First-principles data

| Compound | System | Functional | Remark | Result |
|---|---|---|---|---|
| atomic Cl on RuSi(110) (CsCl structure, Ru/Si termination) precovered with 6.2 P nm⁻² | periodic surface cell of 0.97 square nanometres | rev-vdW-DF2 | the surface itself rearranges | net Bader charge on the adsorbate -0.71 e; work function change on adsorption 0.17 eV; highest harmonic wavenumber of the adsorbate 292 cm-1 |
| cyclo[CH2CHCHCHCHCH] adsorbed on Ru(0001) precovered with 3.9 CO per nm² | periodic surface cell of 1.02 square nanometres | rev-vdW-DF2 | - | net Bader charge on the adsorbate -0.23 e; work function change on adsorption -0.64 eV; highest harmonic wavenumber of the adsorbate 3050 cm-1 |
| HCOOH adsorbed on Ir(111) precovered with 7.8 CO per nm² | 1.03 nm² cell | rev-vdW-DF2 | - | net Bader charge on the adsorbate 0.03 e; work function change on adsorption -0.46 eV; highest harmonic wavenumber of the adsorbate 3021 cm-1 |
| acetic acid adsorbed on bare TaC(100) | coverage 0.78 per nm², intact | r2SCAN+rVV10 | - | net Bader charge on the adsorbate -0.72 e; work function change on adsorption -0.07 eV |
| acetic acid adsorbed on GaAs(100)-(2×2), ending in As dimers with one H each | coverage 0.78 × 10¹⁴ cm⁻², molecular state | r2SCAN+rVV10 | - | net Bader charge on the adsorbate -0.07 e; vacuum level shift on adsorption -0.30 eV |
| SiH3 adsorbed on the Co/Si-terminated (100) surface of CoSi at an acetylacetonate precoverage of 2.6 nm⁻² | 1.56 nm² cell, acac: acetylacetonate | rev-vdW-DF2 | - | net Bader charge on the adsorbate 0.05 e; work function change on adsorption -0.09 eV; highest harmonic wavenumber of the adsorbate 2123 cm-1 |
| AsH3 adsorption on chlorinated rutile-phase TiO2(110) (2.6 Cl_t and 2.6 Cl_br per nm²) | coverage 0.87 × 10¹⁴ cm⁻², molecular state | r2SCAN+rVV10 | - | net Bader charge on the adsorbate 0.14 e; vacuum level shift on adsorption -0.38 eV |
| SiHOCH(CH3)2* on Si/Ti-terminated Ti5Si3(0001) | - | rev-vdW-DF2 | the program warned about an electronic state | net Bader charge on the adsorbate -0.87 e; work function change on adsorption (one adsorbate per 1.44 nm²) -0.35 eV; highest harmonic wavenumber of the adsorbate 3024 cm-1 |
| NH3 adsorbate on Rh(211) predosed with 1.7 hfac per square nanometre | 1.78 nm² cell, hfac: hexafluoroacetylacetonate | rev-vdW-DF2 | the layer has a lower arrangement that the search missed; the search may have missed a lower arrangement of the layer | net Bader charge on the adsorbate 0.23 e; work function change on adsorption -0.33 eV; highest harmonic wavenumber of the adsorbate 3440 cm-1 |
| Al(dmap)I adsorbed on Al-terminated NiAl(100) | dmap: 1-dimethylamino-2-propoxide | rev-vdW-DF2 | some starts fell apart, so it may be short-lived | net Bader charge on the adsorbate -0.84 e; work function change on adsorption (one adsorbate per 1.0 nm²) -1.84 eV; highest harmonic wavenumber of the adsorbate 3043 cm-1 |
| Si3H8 adsorbed on Si-terminated NbSi2(10-12) precovered with 3.9 N(CH3)2 per nm² | 1.53 nm² cell | rev-vdW-DF2 | an adsorbed state may be short-lived; it may split as it lands | net Bader charge on the adsorbate 0.00 e; work function change on adsorption 0.09 eV; highest harmonic wavenumber of the adsorbate 2162 cm-1 |
| atomic H adsorbed on Si-terminated PtSi(011) (axes b < a < c) precovered with 5.7 F per nm² | 1.58 nm² cell | rev-vdW-DF2 | the surface itself rearranges; the layer rearranges into a lower form than its reference; an adsorbed state may be short-lived | net Bader charge on the adsorbate -0.04 e; work function change on adsorption -0.01 eV; highest harmonic wavenumber of the adsorbate 1982 cm-1 |